Computed values

With MS2, we obtain for AgGaSe2O8 (C2/m, monoclinic) a computed smallest direct gap of 1.612 eV.